r²SCAN predicts that WTe₃O₁₂ in P-1 has a crystallographic density Dx of 6.68 g/cm^3, a signed distance to the hull of all other phases (positive above) of 12 meV atom⁻¹ and an E_coh of 4.32 eV atom⁻¹. r2SCAN+rVV10 gives SnLaO in P4/nmm a magnetization M of 0.00 μB/atom. r2SCAN+DMFT at 600 K with a fixed double counting, paramagnetic predicts that 1T-VSe₂ (double counting: fixed, kelvin: 600) has a DMFT bandgap Eg in the PM phase of 0.0 eV, a largest long-time local moment (z component, paramagnetic DMFT) of 0.57 μ_B and a largest DMFT instantaneous on-site magnetic moment (z component) of 1.88 μ_B. r²SCAN gives Sc2Ni3Ge5 in Ibam an average volume per atom of 15.4 Å^3/atom. r²SCAN predicts that TiAs₂ in Pnnm has an average volume per atom of 17.2 Å^3/atom. r²SCAN predicts that Th₃AsN₃ in R3m has a B0 of 130 GPa. r²SCAN predicts that the RhNiHf₄ (1 1 1) surface in F-43m has a F adsorption energy (r2SCAN) of -3.218 eV. G₀W₀@r2SCAN gives Mg₄Te₃S in Pmm2 (start: r²SCAN) a minimum direct G0W0 band gap (r2SCAN starting point) of 3.60 eV and a difference between the direct and fundamental band gaps (G0W0 from r2SCAN) of 0.08 eV.